monoclinic Sr2CaMgCd2Sb2As2 in Cm by MACE-MPA-0 (machine-learned potential) => Voigt–Reuss–Hill shear modulus 22.29 GPa, VRH Young's modulus 56.32 GPa, highest Γ-point phonon frequency of the simulation cell 212.8 cm-1, Poisson's ratio νH in the Hill approximation 0.264, polycrystalline P-wave velocity 3.705 km/s, shear sound speed (polycrystalline) 2.099 km/s
tetragonal Hg2OTe in I-42d by SevenNet-l3i5 (machine-learned potential) (remark: doubtful: it relaxed to a cell whose proportions differ from the given one's by over 8%) => Voigt–Reuss–Hill shear modulus 5.47 GPa, VRH Young's modulus 15.93 GPa, c11 86.25 GPa, c12 71.63 GPa, c13 62.49 GPa, c33 56.32 GPa
orthorhombic LuScMn2Ru2Ge4 in C222 by MACE-MPA-0 (machine-learned potential) => Voigt–Reuss–Hill shear modulus 45.51 GPa, VRH Young's modulus 122.3 GPa, highest Γ-point phonon frequency of the simulation cell 300.6 cm-1, Poisson's ratio νH in the Hill approximation 0.344, polycrystalline P-wave velocity 4.847 km/s, shear sound speed (polycrystalline) 2.365 km/s
tetragonal MgMnSe2 in P4/nmm, 2 + 2 superlattice by PET-OMat-S (machine-learned potential) (remark: not the ground state) => Voigt–Reuss–Hill shear modulus 36.35 GPa, VRH Young's modulus 91.68 GPa, Poisson's ratio νH in the Hill approximation 0.261, polycrystalline P-wave velocity 4.856 km/s, shear sound speed (polycrystalline) 2.761 km/s, Debye temperature (elastic) 333.1 K